formula & space group & theory & result \\
\hline
triclinic AgCuVSO₃ & P1, no. 1 & DFT (PBEsol) & average DOS within approximately ±0.2 eV of the Fermi level 0.427 states/eV per atom \\
hexagonal TeAsCl & P6₃mc, no. 186 & DD-r²SCANH & calculated band gap 1.81 eV \\